DFT results

Compound & System & Functional & Remark & Mean O 1s binding energy shift in the initial-state approximation, relative to the same atoms without the defect [eV] \\
\hline
amorphous multicomponent oxide with In, Ga and Zn cations in a mole ratio of 1:3:2 & 12 non-hydroxyl O atoms (those within 4 Å of the defect) at interstitial H (charge -1; as a hydroxyl; nearest metals Zn at 2.6 Å, Zn at 2.7 Å, Ga at 2.7 Å, In at 2.8 Å and Ga at 2.9 Å) & DFT-r2SCAN & not checked against measurements; a learned potential made the glass; metals trap two of the electrons, and in HSE06 such forms are almost never as stable as charge +1; without the cell's charged background, about 0.2 eV higher per unit of positive charge & 0.03 \\